{"formula": "Cu₂HfS₃(010) surface", "sg": "P2₁/m", "case": "thickness t = 7.3 Å", "xc": "SevenNet-l3i5 (machine-learned potential)", "specific surface energy [J m-2]": 0.43}